Simulation summary

[r²SCAN] O5SnW (Cm, no. 8): mean electron mass = 1.70 m_e